## a-InGaZnO4 surface, no adsorbates, etch step *In + *OH + HF(g) → *In-F + H2O(g) (HF turning OH into H2O, with its F going to In; once the site has reacted with 1 HF), surface unit cell of 1.16 nm²
ωB97M-V//r2SCAN+rVV10 results
remark: not checked against measurements; one patch of a glass that a learned potential made
adsorption energy before reaction (negative if bound): -0.41 eV
ΔE (separated reactants → separated products): -0.01 eV
ΔE from separated reactants to adsorbed products, prior to desorption: -0.26 eV
energy to desorb the gaseous product: 0.25 eV

## 4H-SiC(0001) slab whose top-layer Si atoms are each capped with a single F, etch step (*C)3SiF + HF(g) → (*C)2SiF2 + *CH (HF breaking the Si-C back bond), 0.98 nm² supercell
HSE06-D3(BJ)//r2SCAN+rVV10 results
remark: not checked against measurements; on the hexagonally stacked one of this polytype's two terraces
reactant adsorption energy (negative if bound): -0.08 eV
energy change on forming the product from the separated reactants: 1.38 eV

## amorphous SiO2 with 4.1 OH per nm², reaction O-H* + SiH2I2 → O-SiH2I* + HI (first ligand exchange), 1.45 nm² cell
ωB97M-V//r2SCAN+rVV10 with a CCSD(T) cluster correction results
remark: not checked against measurements; one patch of a glass that a learned potential made
adsorption energy before reaction (negative if bound): -0.73 eV
energy of the separated products relative to the separated reactants: -0.50 eV
energy of the adsorbed products relative to the separated reactants, before desorption: -0.68 eV
desorption energy of the volatile product: 0.18 eV

## hydroxylated monoclinic HfO2(-111) surface with terminal and bridging OH densities of 2.3 and 2.3 nm⁻², respectively, reaction (O)2Hf(NEtMe)2* + H2O → (O)2Hf(NEtMe)(OH)* + HNEtMe (co-reactant's ligand exchange; following O-H* + Hf(NEtMe)4 → O-Hf(NEtMe)3* + HNEtMe and then O-H* + O-Hf(NEtMe)3* → (O)2Hf(NEtMe)2* + HNEtMe; the grafted Hf is bonded to three O of the surface), surface cell area 1.31 nm²
RPBE//r2SCAN+rVV10 results
remark: not checked against measurements
adsorption energy before reaction (negative if bound): -0.60 eV
energy of the separated products relative to the separated reactants: -0.95 eV
energy of reaction from isolated reactants to isolated products, at the best site identified: -1.50 eV
energy of the adsorbed products relative to the separated reactants, before desorption: -0.73 eV
desorption energy of the volatile product: -0.22 eV

## H-covered Si(001)-2×1 with rebonded SB steps, reaction Si3H8(g) + H* → Si2H5* + SiH4(g) (exchange with a surface group; the molecule's Si atom gives one of its own H atoms to the leaving group, and takes the surface's) at a surface Si atom that is rebonded to a step, 4.73 nm² cell
r2SCAN+rVV10 results
remark: not checked against measurements
adsorption energy before reaction (negative if bound): -0.43 eV
energy of the separated products relative to the separated reactants: -0.39 eV
energy of the adsorbed products relative to the separated reactants, before desorption: -0.64 eV
desorption energy of the volatile product: 0.25 eV

## amorphous Si3N4 substrate covered with NH2 at 4.3 per nm² and NH at 4.3 per nm², etch step (*N)3Si(NH2) + H2O(g) → (*N)3Si(OH) + NH3(g) (H2O replacing NH2), reacting Si initially has N nearest neighbors at 1.72, 1.75, 1.77 and 1.77 Å and loses its bond to the one at 1.72 Å, 1.16 nm² cell
r2SCAN+rVV10 results
remark: not checked against measurements; one patch of a glass that a learned potential made; one site of one small amorphous model; the surface is metastable, as it has a lower form
reactant adsorption energy (negative if bound): -0.74 eV

## hydroxylated α-Al2O3(0001), with 15.3 bridging OH per nm², reaction O-H* + SiPh(OMe)3 → O-SiPh(OMe)2* + MeOH (first ligand exchange), 1.37 nm² cell
HSE06-D3(BJ)//r2SCAN+rVV10 results
remark: not checked against measurements
adsorption energy before reaction (negative if bound): -1.26 eV
energy of the separated products relative to the separated reactants: -0.76 eV
energy of reaction from isolated reactants to isolated products, at the best site identified: -0.95 eV
energy of the adsorbed products relative to the separated reactants, before desorption: -1.53 eV
desorption energy of the volatile product: 0.78 eV

## H-terminated Ge(111), reaction PH3(g) + H* → PH2* + H2(g) (exchange with a surface group; the two bonds swap partners) at a surface Ge atom, surface cell area 1.25 nm²
rev-vdW-DF2//r2SCAN+rVV10 results
remark: not checked against measurements
adsorption energy before reaction (negative if bound): -0.13 eV
energy of the separated products relative to the separated reactants: -0.38 eV
energy of the adsorbed products relative to the separated reactants, before desorption: -0.42 eV
desorption energy of the volatile product: 0.04 eV